F_i near the a-HfO₂/a-InGa₃Zn₂O₈ interface, distance to interface 1 = 5.4 Å, in a-InGa₃Zn₂O₈, CN(Ga) = 1 at q = +1, CN(Zn) = 2 at q = -1; DFT-HSE06 (remark: one site in one model; shallow levels aren't counted; includes a wider rearrangement of the stack; the defect moves or rebonds away from this site); stable charge with the Fermi level at the VBM of amorphous InGa3Zn2O8: 1 e; stable charge with the Fermi level at the CBM of amorphous InGa3Zn2O8: -1 e